compound  symmetry  system  functional  remark  enthalpy relative to the Pmmn structure [meV/atom]
Cu3Sn  P63/mmc  at 3 GPa  WC  doubtful: it includes the strain energy of another functional's geometry  -2.390